DFT results

Compound; Symmetry; Case; Theory; Result; expt.
ζ-V2O5; C2/m; -; HSE06; computed bandgap energy 2.85 eV; V2O5 (Pmmn): band gap 2.1 eV
ZnIn2O2F4; P42/mnm; -; r2SCAN+rVV10; "conduction-band density of states effective mass 0.33 mₑ; density of states effective mass of holes mdh 6.54 mₑ; minimum energy separation to the next conduction band for states near the CBM 2.19 eV; effective electron mass mn* in the direction of lowest mass 0.32 mₑ; electron effective mass in the heaviest direction 0.34 mₑ; energy separation between the CBM and the opposite-spin conduction band edge 0.00 eV"; -
HfZrC2; R-3m; -; r²SCAN; r2SCAN square-wire resistivity ρ (w = 8 nm, T = 300 K) 53.5 uOhm cm; -
AlP (aluminum phosphide); P63mc; temperature: 300; Boltzmann equation in r2SCAN+rVV10; "isotropically averaged lattice contribution to the thermal conductivity at 300 K (vdW-corrected r2SCAN) 85.8 W m⁻¹ K⁻¹; lowest principal lattice thermal conductivity at 300 K from the phonon Boltzmann equation with r2SCAN force constants 76.20 W m⁻¹ K⁻¹; highest-to-lowest directional ratio of lattice thermal conductivity κl at 300 K obtained by solving the BTE with r2SCAN force constants 1.19; ⟨Γ/ω⟩ (phonon BTE, r2SCAN, 300 K) 0.30 %; fraction of the phonon thermal conductivity carried by interband tunneling at 300 K (r2SCAN BTE) 0.00 %"; AlP (zincblende, F-43m): thermal conductivity 90 W/(m K) (298 K)
MgGaB6; Cmce; -; r2SCAN+rVV10; V/N 9.5 Å3/atom; -
U4WMo (0001); P6/mmm; -; LDA; E_surf 2.56 J/m^2; -
HfTi2Nb3; C2/m; (010) surface; PBEsol; E_surf 2.04 J/m^2; -
NaInSnP2; R3m; -; HSE06; computed bandgap energy 0.96 eV; -